DFT results

Pca2_1 ZrO2 (100) slab in vacuum (6 cation layers), c-axis polarization, NH-for-O substitution on both sides of the slab (2 per side, cell area 26 Å²) by r²SCAN+rVV10 (remark: not checked against measurements) -> average Bader charge on the cations of cation plane 1, counting inwards from the surface (mean of the two sides) 2.52 e, average Bader charge on the cations of cation plane 2, counting inwards from the surface (mean of the two sides) 2.65 e, average Bader charge on the cations of cation plane 3, counting inwards from the surface (mean of the two sides) 2.68 e
a free-standing (100) film of 3 cation layers cut from monoclinic (P21/c) HfO2, bare by r²SCAN+rVV10 (remark: not checked against measurements; it may have no barrier to the lower form; only metastable) -> average Bader charge per cation in cation layer 1 from the higher-E_vac surface 2.58 e, average Bader charge per cation in cation layer 2 from the higher-E_vac surface 2.64 e, average Bader charge per cation in cation layer 3 from the higher-E_vac surface 2.58 e
Pca2_1 Hf0.5Zr0.5O2 (011) slab in vacuum (4 cation layers), polar axis: c, ordering: alternate Hf/Zr planes, positive face: F⁻ added, negative face: O → F, count on each face: 1 per 37 Å² cell by r²SCAN+rVV10 (remark: not checked against measurements) -> cation Bader charge averaged over cation layer 1 (layer 1 at the positive polar face) 2.63 e, cation Bader charge averaged over cation layer 2 (layer 1 at the positive polar face) 2.64 e, cation Bader charge averaged over cation layer 3 (layer 1 at the positive polar face) 2.68 e, cation Bader charge averaged over cation layer 4 (layer 1 at the positive polar face) 2.61 e